We ran HSE06 on the (10-11) surface of Co4Pd (space group R-3m) (6.6 Å film) (remark: doubtful: it includes the strain energy of another functional's geometry) and found that its surface energy per unit area is 1.53 J m⁻².
We ran MACE-MPA-0 (machine-learned potential) on a (11-20)-oriented surface of ordered AlP<sub>0.2</sub>As<sub>0.2</sub>Sb<sub>0.6</sub> (space group No. 160) (t<sub>film</sub> = 6.3 Å) and found that its surface energy per unit area is 0.49 J m⁻².
When the (110) surface of Hf3TaRh2 (space group P4/mmm) (4.6 Å film) is calculated with r2SCAN, the surface energy per unit area is 1.85 J m⁻².
When a (101)-oriented surface of PdAgSn<sub>4</sub> (space group No. 123) (t<sub>film</sub> = 15.1 Å) is calculated with rev-vdW-DF2 (remark: doubtful: it includes the strain energy of another functional's geometry), the surface energy per unit area is 0.57 J m⁻².